According to HISS, C_i near the interface of nitrided SiO2 with polar-face 4H-SiC (2.2 Å into the amorphous SiO2 from interface 2, the C face, (000-1), of 4H-SiC against nitrided SiO2, bonded to 1 O + 1 Si at charge +2, bonded to 1 O + 2 Si at charge -2) (remark: one site in one model; a metastable level in HSE06; includes a wider rearrangement of the stack; the same calculation in HSE06 missed its lab check) has a transition level above valence band of 4H-SiC (+1/0) of 0.64 eV.